Task: estimate the Boltzmann equation in the hybrid HSE06 result for Ca4Al6O13 (I-43m).
Answer: mode-averaged phonon linewidth normalized by frequency at 300 K with the HSE06 hybrid functional 1.3 %

Task: estimate the Boltzmann equation in the hybrid HSE06 result for Ge5Te6 (P-31c) (temperature: 300).
Answer: mode-averaged phonon linewidth normalized by frequency at 300 K with the HSE06 hybrid functional 7.6 % and wave-like tunneling fraction of κL at 300 K from the Boltzmann transport equation with HSE06 44.72 %

Task: estimate the Boltzmann equation in the hybrid HSE06 result for NaBi2FeO6 (R3) (temperature: 300).
Answer: mode-averaged phonon linewidth normalized by frequency at 300 K with the HSE06 hybrid functional 4.3 % and wave-like tunneling fraction of κL at 300 K from the Boltzmann transport equation with HSE06 15.19 %

Task: estimate the Boltzmann equation in the hybrid HSE06 result for Li3FeV4O12 (P1) (temperature: 300).
Answer: mode-averaged phonon linewidth normalized by frequency at 300 K with the HSE06 hybrid functional 5.9 % and fraction of the lattice thermal conductivity due to wave-like tunneling at 300 K with the HSE06 hybrid functional 35.57 %

Q: What does Boltzmann equation in the hybrid HSE06 give for La3InTe2 (C2/m) (temperature: 300)?
A: The mode-averaged phonon linewidth normalized by frequency at 300 K with the HSE06 hybrid functional is 0.6 %.

Q: What does Boltzmann equation in the hybrid HSE06 give for Na2HgGeTe4 (I-42m)?
A: The mode-averaged phonon linewidth normalized by frequency at 300 K with the HSE06 hybrid functional is 36.1 %.

Task: estimate the Boltzmann equation in the hybrid HSE06 result for GaV3O9 (C2/c).
Answer: mode-averaged phonon linewidth normalized by frequency at 300 K with the HSE06 hybrid functional 8.1 %

Q: What does Boltzmann equation in the hybrid HSE06 give for TlNbTeO6 (Ima2)?
A: The mode-averaged phonon linewidth normalized by frequency at 300 K with the HSE06 hybrid functional is 14.7 %.

Task: estimate the Boltzmann equation in the hybrid HSE06 result for two-layer pseudowollastonite (monocalcium silicate).
Answer: mode-averaged phonon linewidth normalized by frequency at 300 K with the HSE06 hybrid functional 11.1 %

Task: estimate the Boltzmann equation in the hybrid HSE06 result for Ca4MnO5 (C2/m) (temperature: 300).
Answer: mode-averaged phonon linewidth normalized by frequency at 300 K with the HSE06 hybrid functional 4.9 % and wave-like tunneling fraction of κL at 300 K from the Boltzmann transport equation with HSE06 13.40 %

Task: estimate the Boltzmann equation in the hybrid HSE06 result for CuPtF6 (P-1) (temperature: 300).
Answer: mode-averaged phonon linewidth normalized by frequency at 300 K with the HSE06 hybrid functional 4.6 % and wave-like tunneling fraction of κL at 300 K from the Boltzmann transport equation with HSE06 10.75 %

Q: What does Boltzmann equation in the hybrid HSE06 give for Sc2SiS (R-3m) (temperature: 300)?
A: The mode-averaged phonon linewidth normalized by frequency at 300 K with the HSE06 hybrid functional is 0.7 % and the wave-like tunneling fraction of κL at 300 K from the Boltzmann transport equation with HSE06 is 0.84 %.

Task: estimate the Boltzmann equation in the hybrid HSE06 result for Sr2FeAlO6 (Fm-3m) (temperature: 300).
Answer: mode-averaged phonon linewidth normalized by frequency at 300 K with the HSE06 hybrid functional 2.5 % and wave-like tunneling fraction of κL at 300 K from the Boltzmann transport equation with HSE06 7.77 %

Q: What does Boltzmann equation in the hybrid HSE06 give for LiBiSn3Te5 (R3m)?
A: The mode-averaged phonon linewidth normalized by frequency at 300 K with the HSE06 hybrid functional is 15.3 %.

Task: estimate the Boltzmann equation in the hybrid HSE06 result for Y2ZrO5 (P2_1/c) (temperature: 300).
Answer: mode-averaged phonon linewidth normalized by frequency at 300 K with the HSE06 hybrid functional 8.2 %

Q: What does Boltzmann equation in the hybrid HSE06+D3 give for NiHfBr6 (R3) (temperature: 300)?
A: The mode-averaged phonon linewidth normalized by frequency at 300 K with the HSE06 hybrid functional is 2.7 % and the wave-like tunneling fraction of κL at 300 K from the Boltzmann transport equation with HSE06 is 6.42 %.